Crystal; Space group; System; Functional; Theoretical VBM–CBM gap [eV]
SnPtS4; P2/m; -2% biaxial strain in the (100) plane; PBE+D3(BJ); 0.95
Li₂Na₂OSe; R3m; pressurized to 6 GPa; HSE06@PBE; 2.92